Simulation summary

According to DFT (PBEsol), Mn2CrTiS6 (space group R3) (remark: not the ground state) has a density of states within about 0.2 eV of the Fermi energy of 0.608 states/eV per atom, an electron spin polarization in an energy window around EF of -50.27 % and a largest on-site spin moment of 2.230 Bohr magnetons.
According to DFT (LDA), TaTiGe₂Si₂ (space group F222) has a volume of 14.5 Å³/atom.
According to PBEsol+DMFT, Ir₃Fe (space group Pm3̄m) (uniaxially strained by +1.6% along [001]) has a calculated electronic band gap of 0.00 eV.
According to HSEsol, Mg3Cd2ZnTe6 (space group P-4m2) has a calculated electronic band gap of 2.21 eV.